cubic Ir2 Si1(111) surface [No. 225], film 12.9 angstroms in thickness by PET-OMAD-S (machine-learned potential) → γ_surf 2.43 J m-2
HfCoGe [Pnma], (001) surface, 10.7 Å film by PBEsol → γ_surf 2.71 J m-2
trigonal Co1 Cu4 Ni1(11-20) surface [No. 156], film 6.2 angstroms in thickness by PET-OMat-S (machine-learned potential) → γ_surf 1.94 J m-2
GaAl4N2P3 [I-4m2], (100) surface, 3.6 Å film by HSE06 (remark: doubtful: it includes the strain energy of another functional's geometry) → γ_surf 0.71 J m-2
tetragonal Hf2 In1 Pt2 Sb1(110) surface [No. 122], film 4.5 angstroms in thickness by r2SCAN → γ_surf 1.69 J m-2
cubic As1 Ba2(110) surface [No. 225], film 16.4 angstroms in thickness by vdW-DF3-opt2 (remark: doubtful: it includes the strain energy of another functional's geometry) → γ_surf 0.53 J m-2
tetragonal Cu2 Hf1(110) surface [No. 139], film 6.9 angstroms in thickness by PBEsol → γ_surf 1.72 J m-2
BaAs3 [P21/c], (010) surface, 7.8 Å film by MACE-MPA-0 (machine-learned potential) → γ_surf 0.36 J m-2
rhombohedral Al4 In1 N2 P3(11-20) surface [No. 160], film 5.5 angstroms in thickness by HSE06 → γ_surf 0.87 J m-2
Lu2BiO2 [I4/mmm], (101) surface, 10.9 Å film by HSEsol (remark: doubtful: it includes the strain energy of another functional's geometry) → γ_surf 1.05 J m-2
rhombohedral Mo6 Ta1(11-20) surface [No. 148], film 11.8 angstroms in thickness by PET-OMat-S (machine-learned potential) → γ_surf 2.98 J m-2
monoclinic ordered In0.5GaAl0.5O3(110) surface [No. 15], film 13.0 angstroms in thickness by LDA (VWN) (remark: doubtful: it includes the strain energy of another functional's geometry) → γ_surf 1.22 J m-2
tetragonal Mg1 Rh1 Zr1(100) surface [No. 129], film 9.7 angstroms in thickness by r²SCAN+D3(BJ)-ATM → γ_surf 2.05 J m-2
SrAu6Ge [R-3m], (10-10) surface, 9.9 Å film by HSE06 (remark: doubtful: it includes the strain energy of another functional's geometry) → γ_surf 0.50 J m-2
orthorhombic Cd1 Hg2 S2 Se1(010) surface [No. 36], film 3.6 angstroms in thickness by r²SCAN+SOC (remark: doubtful: it includes the strain energy of another functional's geometry) → γ_surf 0.21 J m-2
Ag2CuSbSe4 [I-42m], (100) surface, 14.3 Å film by MACE-MPA-0 (machine-learned potential) → γ_surf 0.37 J m-2
RaCd2P2 [I4/mmm], (100) surface, 8.5 Å film by PBEsol → γ_surf 0.79 J m-2
trigonal In3 Ni2(11-20) surface [No. 164], film 4.4 angstroms in thickness by HISS (remark: doubtful: it includes the strain energy of another functional's geometry) → γ_surf 1.15 J m-2
orthorhombic Ag1 W1(100) surface [No. 67], film 6.3 angstroms in thickness by r2SCAN → γ_surf 1.98 J m-2
tetragonal La1 Mg1 Rh1 Si2(100) surface [No. 119], film 6.2 angstroms in thickness by HSE06 (remark: doubtful: it includes the strain energy of another functional's geometry) → γ_surf 1.54 J m-2
cubic Bi1 Pt1 Se1(001) surface [No. 198], film 9.7 angstroms in thickness by PBEsol → γ_surf 0.55 J m-2
Ti2Ag5 [I4/mmm], (110) surface, 10.2 Å film by r2SCAN → γ_surf 1.45 J m-2
tetragonal Au1 Ba1 Mg1(101) surface [No. 129], film 11.9 angstroms in thickness by PBEsol → γ_surf 0.70 J m-2
trigonal Al1 C1 N1 Nb1(11-20) surface [No. 156], film 4.8 angstroms in thickness by r²SCAN+SOC (remark: doubtful: it includes the strain energy of another functional's geometry) → γ_surf 1.70 J m-2
tetragonal ordered In0.8Al0.2P(100) surface [No. 119], film 8.2 angstroms in thickness by r2SCAN → γ_surf 0.76 J m-2
monoclinic Ge1 Mn1 O3(001) surface [No. 15], film 5.2 angstroms in thickness by PBEsol (remark: not the ground state) → γ_surf 0.85 J m-2
SrHN [Pnma], (010) surface, 7.8 Å film by PET-MAD-S 1.6 (machine-learned potential) → γ_surf 0.77 J m-2
tetragonal Au4 Cu3(100) surface [No. 139], film 4.4 angstroms in thickness by PBEsol → γ_surf 1.48 J m-2
IrNiGe2 [Pmc21], (110) surface, 9.1 Å film by optB86b-vdW (remark: doubtful: it includes the strain energy of another functional's geometry) → γ_surf 1.65 J m-2
trigonal Au2 Cu3 In1 Sn6(10-10) surface [No. 164], film 7.4 angstroms in thickness by PBEsol → γ_surf 0.69 J m-2
orthorhombic Mo2 Nb1 W3(110) surface [No. 74], film 6.1 angstroms in thickness by r2SCAN → γ_surf 3.67 J m-2
tetragonal In2 Ir2 Sr1(100) surface [No. 139], film 9.0 angstroms in thickness by LDA (remark: doubtful: it includes the strain energy of another functional's geometry) → γ_surf 1.33 J m-2